Relaxed structures from a DFT study of Na on Cd's site at the Te core of the 30° Shockley partial in CdTe (F-43m)

They can include metastable forms and reference structures, such as a clean host or a free molecule. Learned potentials proposed many of the starting structures, and made any amorphous part.

The defect in the dipole's cell (Cd287NaTe288, charge +2, net moment 1 μB), relaxed in r2SCAN:
576
Lattice="24.8616 -22.7179 1.0841 23.4425 22.7179 -1.3517 0 0 18.5481" pbc="T T T"
Cd 33.169 11.806 -0.671
Te 30.507 10.853 -0.555
Cd 17.086 11.762 -0.555
Te 17.118 14.621 -0.552
Te 27.879 7.068 -0.458
Cd 22.493 7.99 -0.451
Cd 30.537 8.026 -0.531
Te 22.468 10.832 -0.49
Cd 25.144 11.776 -0.491
Te 25.144 14.615 -0.466
Cd 19.809 15.553 -0.472
Cd 27.815 15.565 -0.512
Cd 27.954 4.237 -0.361
Te 19.872 18.404 -0.388
Te 27.829 18.401 -0.427
Cd 22.563 19.369 -0.365
Te 30.876 -0.511 -0.126
Cd 25.512 0.457 -0.136
Cd 33.488 0.51 -0.13
Te 20.37 -4.262 0.136
Cd 23.034 -3.318 0.059
Cd 31.102 -3.348 0.106
Te 36.62 -4.21 0.199
Cd 36.597 -7.093 0.317
Cd 15.124 -3.306 0.291
Te 17.774 -8.046 0.369
Cd 12.44 -7.319 0.567
Te 12.539 -4.507 0.625
Cd 39.329 -3.386 0.605
Te 9.723 -8.091 0.722
Cd 7.051 -3.363 0.826
Te 39.599 -0.509 0.911
Te 47.595 -0.505 0.872
Cd 44.943 0.456 0.922
Te 6.979 -0.522 1.039
Cd 4.38 0.551 1.109
Te 4.866 3.342 1.325
Cd 7.601 4.241 1.339
Cd 39.958 4.372 1.325
Te 39.934 7.176 1.411
Te 7.655 7.084 1.45
Cd 37.24 0.756 1.567
Te 13.157 3.227 1.612
Te 37.257 3.511 1.638
Cd 10.358 7.999 1.557
Cd 34.538 8.109 1.628
Te 34.534 10.924 1.646
Cd 13.066 11.8 1.634
Te 15.77 7.063 1.727
Cd 15.836 4.219 1.769
Te 31.899 7.103 1.787
Cd 18.46 7.991 1.817
Te 18.444 10.84 1.772
Te 26.495 10.844 1.826
Cd 21.129 11.774 1.828
Cd 29.163 11.793 1.769
Te 21.149 14.62 1.847
Te 29.155 14.627 1.797
Te 21.262 3.291 1.932
Cd 31.934 4.281 1.869
Te 23.857 7.064 1.874
Cd 26.527 8.009 1.86
Cd 23.83 15.57 1.861
Te 23.886 18.413 1.946
Cd 26.563 19.384 1.915
Te 11.047 -0.702 2.026
Cd 13.736 0.454 1.981
Te 29.305 3.284 1.967
Cd 23.935 4.227 1.966
Te 18.808 -0.48 2.205
Te 26.859 -0.499 2.195
Te 34.876 -0.504 2.197
Cd 21.476 0.465 2.17
Cd 29.51 0.46 2.174
Cd 24.396 -18.45 2.442
Te 24.382 -4.263 2.386
Te 32.498 -4.264 2.435
Cd 19.034 -3.301 2.449
Cd 27.054 -3.332 2.373
Te 21.718 -19.434 2.515
Te 24.475 -15.617 2.526
Cd 27.157 -14.664 2.499
Te 27.182 -11.824 2.52
Cd 29.865 -10.89 2.533
Te 21.787 -8.034 2.549
Te 29.856 -8.044 2.489
Cd 24.463 -7.098 2.485
Cd 32.539 -7.122 2.54
Cd 35.188 -3.372 2.482
Cd 19.178 -14.619 2.628
Te 35.242 -11.861 2.62
Cd 21.829 -10.865 2.571
Te 16.378 -4.273 2.639
Te 19.148 -11.798 2.679
Te 37.943 -8.049 2.651
Cd 16.421 -7.105 2.682
Cd 40.641 -7.154 2.848
Cd 11.061 -3.522 2.79
Cd 13.779 -10.891 2.864
Te 13.761 -8.069 2.938
Te 40.696 -4.289 2.923
Cd 8.38 -7.155 3.046
Cd 43.409 -3.37 3.017
Te 8.38 -4.319 3.121
Cd 8.539 0.515 3.139
Te 43.598 -0.522 3.233
Cd 40.987 0.51 3.236
Te 3.241 -0.493 3.465
Cd 0.59 0.479 3.488
Te 9.004 3.272 3.648
Te 41.189 3.313 3.627
Cd 38.596 8.106 3.745
Cd 11.731 4.215 3.83
Te 11.707 7.062 3.896
Te 35.908 7.209 3.937
Cd 35.86 4.412 3.97
Cd 14.407 7.99 4.035
Te 14.407 10.851 3.97
Cd 33.182 11.856 3.97
Te 17.213 3.306 4.148
Cd 30.541 8.049 4.107
Te 22.484 10.847 4.148
Te 30.522 10.879 4.084
Cd 17.097 11.775 4.086
Cd 25.16 11.798 4.147
Te 17.123 14.632 4.087
Cd 27.854 15.603 4.129
Te 33.289 3.317 4.194
Cd 19.908 4.23 4.241
Te 19.824 7.071 4.15
Te 27.885 7.077 4.181
Cd 22.506 8.004 4.189
Te 25.18 14.64 4.172
Cd 19.816 15.557 4.167
Te 19.88 18.406 4.25
Te 27.921 18.445 4.211
Te 25.296 3.287 4.299
Cd 27.953 4.245 4.277
Cd 22.572 19.364 4.274
Te 14.773 -0.494 4.497
Te 22.822 -0.487 4.503
Te 30.879 -0.512 4.498
Cd 17.471 0.502 4.507
Cd 25.487 0.458 4.493
Cd 33.489 0.513 4.501
Cd 28.401 -18.441 4.737
Te 28.429 -4.274 4.696
Cd 31.105 -3.35 4.739
Cd 23.027 -3.316 4.697
Te 25.714 -19.409 4.755
Cd 20.433 -18.447 4.84
Te 28.487 -15.605 4.819
Cd 31.176 -14.667 4.842
Cd 25.842 -10.884 4.839
Te 25.818 -8.046 4.8
Cd 28.495 -7.116 4.801
Te 20.358 -4.257 4.774
Te 36.622 -4.208 4.837
Te 20.48 -15.619 4.929
Cd 23.159 -14.661 4.852
Te 23.164 -11.828 4.879
Te 31.215 -11.821 4.856
Cd 33.904 -10.89 4.925
Te 33.914 -8.031 4.87
Cd 20.438 -7.091 4.865
Cd 14.987 -3.338 4.924
Cd 17.807 -10.847 5.002
Te 17.761 -8.019 5.008
Cd 36.6 -7.09 4.955
Te 15.133 -11.795 5.169
Cd 12.38 -7.04 5.217
Te 12.306 -4.186 5.242
Cd 39.331 -3.384 5.243
Te 9.728 -8.033 5.367
Cd 7.154 -3.307 5.489
Te 39.597 -0.508 5.547
Te 47.582 -0.511 5.526
Te 7.428 -0.464 5.58
Cd 44.936 0.465 5.566
Cd 4.732 0.476 5.701
Te 4.911 3.312 5.946
Cd 7.61 4.25 5.953
Cd 39.958 4.37 5.962
Te 39.935 7.173 6.048
Te 7.665 7.094 6.067
Cd 37.236 0.754 6.203
Cd 10.353 8.033 6.199
Te 13.102 3.45 6.257
Te 37.257 3.509 6.274
Cd 34.541 8.128 6.261
Te 34.537 10.944 6.279
Cd 13.071 11.81 6.281
Cd 13.126 0.677 6.398
Te 15.775 7.081 6.38
Te 31.904 7.114 6.42
Te 18.453 10.851 6.411
Cd 29.173 11.822 6.406
Te 29.183 14.659 6.442
Cd 15.869 4.238 6.453
Cd 31.938 4.292 6.503
Te 23.859 7.066 6.515
Cd 18.469 8.002 6.464
Cd 26.528 8.02 6.497
Te 26.506 10.858 6.464
Cd 21.139 11.783 6.465
Te 21.165 14.63 6.482
Cd 23.847 15.581 6.495
Cd 26.599 19.401 6.543
Te 21.262 3.288 6.582
Te 29.311 3.289 6.6
Cd 23.938 4.228 6.611
Te 23.919 18.424 6.577
Te 18.764 -0.487 6.85
Te 26.879 -0.502 6.8
Te 34.87 -0.503 6.832
Cd 21.444 0.457 6.803
Cd 29.526 0.464 6.798
Te 24.392 -4.27 7.008
Cd 27.062 -3.335 7.003
Cd 24.405 -18.452 7.083
Cd 27.158 -14.66 7.142
Te 29.856 -8.043 7.127
Cd 24.469 -7.105 7.114
Te 32.497 -4.264 7.072
Cd 35.186 -3.371 7.119
Cd 18.985 -3.321 7.076
Te 21.723 -19.427 7.151
Te 24.477 -15.618 7.166
Te 27.183 -11.822 7.159
Cd 21.838 -10.874 7.202
Cd 29.867 -10.889 7.173
Te 21.796 -8.045 7.169
Cd 32.539 -7.122 7.18
Cd 19.184 -14.638 7.254
Te 19.162 -11.819 7.29
Te 35.242 -11.833 7.257
Te 37.946 -8.04 7.292
Cd 16.401 -7.056 7.318
Te 16.302 -4.219 7.279
Cd 13.767 -10.824 7.472
Te 13.727 -7.995 7.52
Cd 40.645 -7.149 7.488
Te 40.7 -4.285 7.561
Cd 8.406 -7.09 7.704
Cd 43.414 -3.37 7.654
Cd 11.131 -3.323 7.709
Te 8.451 -4.253 7.803
Te 43.595 -0.523 7.872
Cd 40.984 0.507 7.874
Te 3.353 -0.476 8.009
Cd 8.646 0.557 7.963
Te 11.29 -0.485 8.094
Cd 0.683 0.471 8.078
Te 41.194 3.31 8.26
Te 8.948 3.361 8.305
Cd 38.586 8.124 8.368
Te 11.695 7.13 8.544
Cd 11.654 4.296 8.569
Cd 35.859 4.413 8.603
Te 35.905 7.21 8.568
Te 14.413 10.855 8.613
Cd 33.172 11.851 8.606
Cd 14.411 7.993 8.702
Cd 30.543 8.049 8.741
Te 30.515 10.878 8.72
Cd 17.101 11.78 8.727
Te 17.129 14.636 8.724
Te 17.204 3.26 8.802
Te 33.288 3.318 8.827
Te 19.816 7.058 8.794
Te 27.887 7.081 8.816
Cd 22.497 8 8.828
Te 22.482 10.843 8.786
Cd 25.158 11.796 8.785
Te 25.178 14.637 8.81
Cd 19.823 15.561 8.801
Cd 27.851 15.604 8.77
Te 25.308 3.289 8.936
Cd 19.891 4.214 8.893
Cd 27.962 4.25 8.912
Te 19.891 18.411 8.883
Te 27.91 18.442 8.854
Cd 22.585 19.374 8.898
Te 22.887 -0.495 9.082
Te 30.874 -0.512 9.134
Cd 25.54 0.461 9.103
Cd 33.484 0.513 9.137
Cd 17.53 0.459 9.23
Te 28.428 -4.272 9.332
Cd 23.027 -3.324 9.313
Te 25.739 -19.413 9.386
Cd 28.431 -18.456 9.359
Te 28.5 -15.615 9.447
Te 25.815 -8.044 9.438
Cd 28.494 -7.116 9.44
Te 20.367 -4.282 9.367
Cd 31.104 -3.35 9.377
Cd 20.438 -18.447 9.479
Cd 23.16 -14.661 9.49
Cd 31.19 -14.676 9.477
Te 23.164 -11.827 9.518
Te 31.217 -11.827 9.493
Cd 25.843 -10.882 9.479
Te 33.912 -8.029 9.511
Cd 20.441 -7.11 9.485
Te 36.619 -4.205 9.474
Te 20.481 -15.619 9.566
Cd 17.809 -10.896 9.607
Cd 33.903 -10.89 9.575
Te 17.776 -8.075 9.582
Cd 36.597 -7.087 9.594
Cd 15.067 -3.416 9.725
Te 15.113 -11.777 9.776
Cd 12.407 -7.128 9.895
Cd 39.328 -3.384 9.88
Te 9.727 -8.045 10.012
Te 12.393 -4.308 10.017
Te 15.041 -0.628 10.035
Cd 7.137 -3.289 10.142
Te 47.624 -0.501 10.117
Te 39.59 -0.507 10.183
Cd 44.97 0.463 10.185
Te 7.315 -0.451 10.268
Cd 4.651 0.494 10.359
Cd 12.472 0.465 10.605
Te 4.89 3.324 10.6
Cd 7.591 4.269 10.648
Cd 39.956 4.366 10.59
Te 7.66 7.113 10.722
Te 39.933 7.168 10.663
Cd 37.228 0.753 10.837
Te 13.011 3.267 10.84
Te 37.254 3.508 10.907
Cd 10.355 8.033 10.88
Cd 34.537 8.108 10.898
Te 34.529 10.921 10.911
Cd 13.068 11.813 10.92
Te 15.742 6.981 11.017
Te 18.436 10.815 11.046
Cd 29.172 11.816 11.047
Cd 15.769 4.098 11.105
Cd 31.937 4.283 11.139
Te 23.867 7.079 11.15
Te 31.899 7.105 11.055
Cd 18.419 7.957 11.102
Cd 26.537 8.024 11.134
Te 26.504 10.859 11.102
Cd 21.118 11.762 11.101
Te 21.151 14.612 11.118
Te 29.174 14.649 11.083
Cd 23.83 15.571 11.129
Te 21.289 3.295 11.219
Te 29.311 3.285 11.236
Cd 23.953 4.246 11.245
Te 23.896 18.415 11.213
Cd 26.574 19.391 11.178
Te 19.04 -0.521 11.442
Te 26.872 -0.498 11.446
Cd 21.653 0.48 11.43
Cd 29.522 0.46 11.438
Te 34.864 -0.505 11.468
Te 24.386 -4.264 11.639
Cd 27.057 -3.331 11.637
Cd 24.417 -18.455 11.711
Cd 24.461 -7.099 11.749
Te 32.493 -4.266 11.711
Cd 19.048 -3.343 11.705
Te 21.732 -19.427 11.786
Te 24.482 -15.619 11.8
Cd 27.167 -14.669 11.771
Te 27.183 -11.828 11.796
Cd 21.829 -10.872 11.836
Cd 29.869 -10.896 11.812
Te 21.789 -8.043 11.804
Te 29.854 -8.047 11.766
Cd 32.536 -7.125 11.823
Cd 35.183 -3.372 11.757
Cd 19.182 -14.636 11.891
Te 19.153 -11.818 11.926
Te 35.241 -11.83 11.908
Te 37.945 -8.038 11.929
Te 16.468 -4.46 11.928
Cd 16.465 -7.259 11.956
Cd 13.764 -10.875 12.121
Cd 40.644 -7.149 12.123
Te 13.753 -8.059 12.194
Te 40.699 -4.284 12.196
Cd 8.398 -7.104 12.344
Cd 43.413 -3.366 12.282
Cd 11.084 -3.248 12.343
Te 8.433 -4.278 12.44
Te 43.599 -0.518 12.485
Cd 40.986 0.513 12.502
Cd 8.645 0.48 12.62
Te 3.302 -0.485 12.661
Cd 0.643 0.473 12.718
Te 11.223 -0.509 12.894
Te 41.189 3.315 12.895
Te 8.939 3.312 12.953
Cd 38.595 8.074 13.001
Cd 11.691 4.158 13.213
Cd 35.857 4.399 13.241
Te 11.7 7.032 13.179
Te 35.903 7.195 13.205
Te 14.404 10.83 13.242
Cd 33.187 11.848 13.241
Cd 14.392 7.964 13.318
Te 15.073 -0.639 13.421
Te 17.21 3.212 13.43
Te 19.812 7.053 13.422
Cd 30.547 8.047 13.378
Te 22.471 10.838 13.422
Te 30.525 10.875 13.356
Cd 17.09 11.764 13.357
Cd 25.146 11.788 13.42
Te 17.119 14.622 13.358
Te 25.159 14.629 13.446
Cd 19.81 15.551 13.434
Cd 27.83 15.593 13.402
Te 33.285 3.31 13.466
Cd 19.861 4.208 13.508
Cd 27.967 4.25 13.549
Te 27.891 7.08 13.453
Cd 22.49 7.995 13.461
Te 19.87 18.402 13.516
Te 27.876 18.43 13.494
Cd 22.559 19.365 13.531
Te 25.314 3.291 13.572
Cd 17.627 0.365 13.725
Te 22.916 -0.491 13.787
Te 30.869 -0.513 13.776
Cd 25.563 0.466 13.774
Cd 33.482 0.506 13.777
Te 25.723 -19.413 14.03
Cd 28.412 -18.449 14.007
Te 20.402 -4.28 14.031
Te 28.42 -4.272 13.969
Cd 31.097 -3.351 14.014
Cd 23.057 -3.322 13.965
Cd 20.435 -18.444 14.11
Te 28.495 -15.61 14.092
Cd 23.156 -14.658 14.121
Cd 31.188 -14.674 14.133
Te 31.216 -11.825 14.139
Cd 25.835 -10.88 14.11
Te 25.807 -8.041 14.074
Cd 20.458 -7.105 14.134
Cd 28.487 -7.116 14.076
Te 36.621 -4.205 14.112
Te 20.475 -15.616 14.205
Te 23.155 -11.824 14.155
Cd 33.905 -10.896 14.227
Te 33.912 -8.034 14.153
Cd 36.596 -7.088 14.232
Cd 15.151 -3.313 14.186
Cd 17.828 -10.927 14.277
Te 17.811 -8.111 14.284
Te 15.139 -11.832 14.401
Cd 12.423 -7.067 14.527
Cd 39.331 -3.382 14.516
Te 9.753 -8.047 14.639
Te 12.442 -4.248 14.639
Te 47.577 -0.508 14.744
Cd 7.106 -3.315 14.757
Te 39.601 -0.506 14.819
Cd 44.932 0.466 14.817
Te 7.245 -0.478 14.931
Cd 4.595 0.493 15.007
Te 4.877 3.319 15.244
Cd 39.957 4.364 15.234
Cd 7.592 4.239 15.27
Te 39.932 7.167 15.319
Te 7.665 7.086 15.367
Cd 37.236 0.749 15.477
Te 13.08 3.165 15.475
Te 37.255 3.504 15.548
Cd 10.378 7.972 15.503
Cd 34.537 8.099 15.534
Te 34.535 10.912 15.548
Cd 13.063 11.796 15.548
Na 13.092 0.113 15.628
Te 15.759 7.009 15.638
Cd 15.73 4.135 15.685
Te 31.898 7.099 15.694
Cd 18.434 7.968 15.731
Te 18.435 10.823 15.682
Te 26.487 10.839 15.736
Cd 21.117 11.764 15.738
Cd 29.156 11.781 15.677
Te 29.141 14.612 15.712
Te 21.271 3.291 15.84
Cd 31.937 4.278 15.779
Te 23.855 7.064 15.783
Cd 26.525 8.005 15.769
Te 21.139 14.612 15.755
Cd 23.818 15.566 15.766
Te 23.865 18.409 15.849
Cd 26.537 19.385 15.811
Te 29.31 3.283 15.877
Cd 23.939 4.229 15.876
Te 18.909 -0.507 16.108
Te 26.88 -0.5 16.112
Te 34.868 -0.505 16.107
Cd 21.545 0.471 16.076
Cd 29.528 0.46 16.088
Cd 24.398 -18.448 16.349
Te 24.393 -4.266 16.299
Te 32.492 -4.263 16.348
Cd 19.051 -3.329 16.337
Cd 27.063 -3.334 16.284
Te 21.716 -19.426 16.424
Te 24.472 -15.614 16.436
Cd 27.154 -14.658 16.405
Te 27.176 -11.819 16.431
Te 29.85 -8.042 16.402
Cd 24.465 -7.102 16.397
Cd 35.183 -3.372 16.393
Cd 19.183 -14.645 16.541
Te 35.246 -11.878 16.544
Cd 21.831 -10.868 16.482
Cd 29.862 -10.891 16.45
Te 21.791 -8.039 16.462
Cd 32.532 -7.121 16.457
Te 16.416 -4.327 16.512
Te 19.159 -11.827 16.601
Te 37.943 -8.052 16.563
Cd 16.449 -7.141 16.58
Cd 13.787 -10.934 16.729
Te 13.79 -8.12 16.767
Cd 40.64 -7.156 16.759
Te 40.696 -4.291 16.833
Cd 43.409 -3.371 16.924
Cd 8.368 -7.183 16.958
Cd 11.051 -3.531 17.022
Te 8.358 -4.358 17.064
Te 43.601 -0.523 17.135
Cd 40.989 0.508 17.147
Te 3.217 -0.488 17.289
Cd 0.569 0.479 17.346
Cd 8.33 0.497 17.347
Te 41.188 3.311 17.538
Te 8.949 3.268 17.59
Cd 11.745 4.093 17.738
Cd 38.594 8.104 17.652
Te 10.868 -0.727 17.799
Te 11.705 6.976 17.832
Te 35.906 7.204 17.847
Cd 35.86 4.407 17.88
Cd 14.385 7.958 17.93
Te 14.4 10.826 17.877
Te 17.203 3.254 18.037
Te 33.288 3.314 18.106
Cd 19.872 4.207 18.137
Te 19.815 7.053 18.056
Te 14.882 -0.595 18.231
Te 25.299 3.283 18.208
Te 22.854 -0.489 18.426
Cd 17.478 0.422 18.377
Cd 28.392 -18.436 18.634
Te 28.426 -4.271 18.615
Te 25.706 -19.411 18.665
Te 28.486 -15.601 18.723
Te 25.812 -8.042 18.718
Cd 28.49 -7.113 18.715
Cd 20.432 -18.445 18.755
Cd 23.155 -14.657 18.763
Cd 31.183 -14.679 18.758
Te 23.159 -11.824 18.798
Te 31.215 -11.83 18.77
Cd 25.838 -10.881 18.753
Cd 33.905 -10.9 18.841
Te 33.913 -8.039 18.781
Cd 20.443 -7.092 18.78
Te 20.477 -15.618 18.854
Cd 17.805 -10.871 18.914
Te 15.124 -11.799 19.068
